Simulation summary

LAK on r2SCAN geometries gives an O atom (bonded to 2 In and 1 Ga; 1.94 Å from the defect) at an O vacancy (charge +2; the missing O was bonded to 1 In and 2 Ga; nearest metals Ga at 1.9 Å, Ga at 2.0 Å, In at 2.6 Å, In at 3.0 Å and Zn at 3.5 Å) in amorphous InGaZnO4 of low density (5.24 g/cm³) (remark: such values missed their lab check; a learned potential made the glass) a quadrupole coupling C_Q of ¹⁷O of 5.05 MHz.